compound  space group  system  theory  remark  work function φ [eV]  experiment
tetragonal NbW3Mo2  P4/mmm, tetragonal  (110) surface, 8.9 Å thick film  r2SCAN+SOC  -  4.7  -
tetragonal Mg2Ni4C  I4_1/amd, tetragonal  (001) surface, 16.8 Å thick film  BEEF-vdW  -  4.1  -
W2Mo3Se10  -  Ta-on-Mo substitution (site 3 of 3) in a sheet, x_Ta = 16.7%  hybrid DFT (HSE06)  -  5.6  -
hexagonal WN2  P6_422, hexagonal  (11-20) surface, 12.6 Å thick film  DFT (r2SCAN)  -  5.3  -
tetragonal YScRhPt  P4mm, tetragonal  (110) surface, 11.7 Å thick film  hybrid DFT (HSE06)  -  3.6  -
orthorhombic YNiGe3  Cmmm, orthorhombic  (100) surface, 6.1 Å thick film  HISS  -  4.4  -
Ti4CSb2  -  (001)-cut slab, thickness ≈ 14 Å, indices referred to the ordered cell, Hf substituted for the outermost Ti  DFT (r2SCAN)  -  3.5  -
Y2ZrZn3  P-3m1  (10-10) surface, 8.4 Å film  AM05  -  2.2  -
orthorhombic MoSi2  Pnma, orthorhombic  (001) surface, 12.5 Å thick film  hybrid DFT (HSE06)  -  3.7  MoSi2 (I4/mmm): work function 4.73 eV
hexagonal AgIn3  P-6m2, hexagonal  (11-20) surface, 4.8 Å thick film  r2SCAN+D3(BJ)  -  4.2  -
orthorhombic Zr2ZnN  Cmcm, orthorhombic  (001) surface, 4.4 Å thick film  hybrid DFT (HSE06)  -  3.2  -
tetragonal Cu5GaAl2  I4/mmm, tetragonal  (100) surface, 8.4 Å thick film  hybrid DFT (HSE06)  doubtful  4.6  -
GaGe2Bi  I-42d  (110) surface, 10.6 Å film  HSEsol  -  4.3  -
tetragonal Ni5Cu  P4/mmm, tetragonal  (101) surface, 7.2 Å thick film  DFT (LDA)  -  4.6  -
orthorhombic Sc3SeS2  Immm, orthorhombic  (001) surface, 22.2 Å thick film  r2SCAN+SOC  -  3.0  -
monoclinic CoNi2Al4  C2/m, monoclinic  (100) surface, 4.4 Å thick film  DFT-PBEsol  doubtful: the k-mesh, or the interpolation on it, may be too coarse  4.3  -
tetragonal TaWMo2  P4/mmm, tetragonal  (110) surface, 4.5 Å thick film  DFT (r2SCAN)  -  4.5  -
In8GaSn6  R-3  (10-11) surface, 13.6 Å film  DFT-PBEsol  -  4.0  -
half-Heusler ZrRuSb  -  (110) surface, 19.9 Å thick film  DFT (LDA)  -  4.2  -
tetragonal UIr2Ge2  P4/nmm, tetragonal  (100) surface, 4.1 Å thick film  hybrid DFT (HSE06)  not the ground state; doubtful  3.8  -
Zr2Sn  P4/nmm  (100) surface, 4.1 Å film  hybrid DFT (HSE06)  doubtful  3.6  -
orthorhombic MoIrAl  Imma, orthorhombic  (100) surface, 13.7 Å thick film  GAM  -  4.9  -
Ca3WN3  P63/m  (0001) surface, 7.5 Å film  DFT (LDA)  -  2.1  -
hexagonal Hf3IrAu2Al3  P-62m, hexagonal  (10-10) surface, 11.6 Å thick film  DFT (r2SCAN)  -  3.7  -
rhombohedral Au2SbTe  R-3m, rhombohedral  (11-20) surface, 8.1 Å thick film  hybrid DFT (HSE06)  -  4.8  -
cubic PdHg  P2_13, cubic  (001) surface, 7.8 Å thick film  DFT (r2SCAN)  -  4.5  -
tetragonal V4Co5  I4/mmm, tetragonal  (110) surface, 10.7 Å thick film  DFT-PBEsol  -  4.7  -
cubic TiFeIrGa  F-43m, cubic  (110) surface, 8.4 Å thick film  DFT (r2SCAN)  doubtful  4.6  -
ScAsTe  Pnma  (010) surface, 9.7 Å film  r2SCAN+SOC  -  4.6  -
SnAs  P63/mmc  (10-10) surface, 13.7 Å film  hybrid DFT (HSE06)  -  4.9  -
Sc6MnAs2  -  (10-10)-cut slab, thickness ≈ 12 Å, indices referred to the ordered cell, Hf substituted for the outermost Sc  HSE03  doubtful  3.5  -
orthorhombic Mo3CoNi2Si3  Imm2, orthorhombic  (100) surface, 3.7 Å thick film  DFT-PBEsol  -  4.6  -